Formula & Space group & System & Method & Nearest-neighbour distance dNN of Sr (neighbour: O), charge 0 [Å] & Magnitude of the Sr displacement from its lattice site for defect charge 0 [Å] & Nearest-neighbour distance dNN of Sr (neighbour: O), charge -2 [Å] & Magnitude of the Sr displacement from its lattice site for defect charge -2 [Å] \\
\hline
ordered Hf0.5Zr0.5O2 & P21, no. 4 & Sr_Hf center, ordered alloy & DFT-HSE06 & 2.32 & 0.25 & 2.25 & 0.11 \\